{"formula": "As5Ga5InP", "sg": "No. 8", "xc": "GFN1-xTB (tight binding)", "Voigt–Reuss–Hill shear modulus [GPa]": 28.37, "Young's modulus (Voigt–Reuss–Hill average) [GPa]": 73.73, "highest Γ-point phonon frequency of the simulation cell [1/cm]": 324.7, "Poisson's ratio from the Hill-averaged bulk and shear moduli": 0.299, "HV (empirical estimate) [GPa]": 4.284, "longitudinal sound velocity vl (polycrystalline) [km/s]": 4.439}
{"formula": "La4InCl5 (lanthanum indium chloride)", "sg": "No. 12", "case": "point defect V_La^{0} (next to 5 Cl and 1 In), 30-atom cell, from the pure elements", "xc": "DFT-HSE06", "remark": "doubtful: it includes the strain energy of another functional's geometry", "defect formation enthalpy ΔHf [eV]": 0.61}
{"formula": "ZnAg5Nb2S8 (zinc silver niobium sulfide)", "sg": "No. 21", "case": "far pair", "xc": "HISS", "remark": "doubtful: it includes the strain energy of another functional's geometry", "binding energy Eb of the defect pair (negative for attraction) [eV]": 0.031}
{"formula": "RhPt2", "sg": "I4/mmm", "case": "Pd substituting for Rh, 1 in 9", "xc": "DFT-PBEsol", "a [Å]": 2.737, "lattice constant c [Å]": 11.66, "avg. dopant–NN distance (12 neighbors) [Å]": 2.732, "volume change per atom [%]": 0.241}
{"formula": "WTaAs3 (tungsten tantalum arsenide)", "sg": "No. 12", "xc": "PET-OMat-S (machine-learned potential)", "remark": "without LO-TO splitting", "highest phonon wavenumber at q = 0 (without LO–TO splitting) [1/cm]": 276}
{"formula": "Pd5SnSe (palladium tin selenide)", "sg": "No. 123", "case": "point defect Sn_Pd^{0} (11-fold site), 28-atom cell", "xc": "DFT-PBEsol", "electronic DOS in a window of about ±0.4 eV centered on the Fermi energy [states/eV per atom]": 0.520}
{"formula": "Ti4CoBi2", "sg": "I4/mcm", "case": "(101) surface, 10.9 Å film", "xc": "DFT-PBEsol", "electronic DOS in a window of about ±0.2 eV centered on the Fermi energy [states/eV per atom]": 1.118}
{"formula": "Hf3TiS4Se4", "sg": "Pm", "case": "sheet, 2 layers", "xc": "HSE06+D3", "valence band maximum below the vacuum level [eV]": 6.22}
{"formula": "Pd6Sn2P (palladium tin phosphide)", "sg": "No. 157", "case": "point defect As_Sn, 1 in 12", "xc": "r²SCAN+SOC", "electronic DOS in a window of about ±0.4 eV centered on the Fermi energy [states/eV per atom]": 0.277}
{"formula": "CaAsSe3", "sg": "P1", "case": "I substituting for Se (site 4 of 6), 1 in 18", "xc": "MS-PBEl", "remark": "doubtful: it includes the strain energy of another functional's geometry", "energy of substitution [eV]": 0.60}
{"formula": "intermetallic MnCo5Ni2", "sg": "No. 123", "case": "point defect V_Co^{0} (next to 8 Co and 4 Ni), 32-atom cell, from the pure elements", "xc": "DFT-r2SCAN", "defect formation enthalpy ΔHf [eV]": 2.09}
{"formula": "intermetallic In5Sn", "sg": "No. 155", "xc": "DFT-PBEsol", "a [Å]": 5.798, "lattice constant c [Å]": 15.99, "ρ_calc [g/cm³]": 7.411, "nearest-neighbor distance averaged over all atoms [Å]": 3.267, "minimum nearest-neighbour distance [Å]": 3.262}
{"formula": "intermetallic La2Pd2Pb", "sg": "No. 127", "case": "point defect Ni_Pd, 1 in 12", "xc": "DFT-HSE06", "energy of substitution [eV]": 1.29}
{"formula": "CaMgSn6", "sg": "P4/mmm", "case": "neutral Ca-on-Mg antisite, 32-atom cell", "xc": "DFT-HSE06", "electronic DOS in a window of about ±0.4 eV centered on the Fermi energy [states/eV per atom]": 0.380}
{"formula": "Ti4RuAlN2 (titanium ruthenium aluminum nitride)", "sg": "No. 187", "case": "(11-20) surface plane, 7.3 Å film", "xc": "r²SCAN+SOC", "theoretical band gap [eV]": 0.00}
{"formula": "AgMnBr3 (silver manganese bromide)", "sg": "No. 12", "case": "point defect Hg_Ag, 25% Hg", "xc": "PBEsol+U", "total magnetic moment per cell [Bohr magnetons]": 19.06, "largest local magnetic moment (spin contribution) [Bohr magnetons]": 4.597}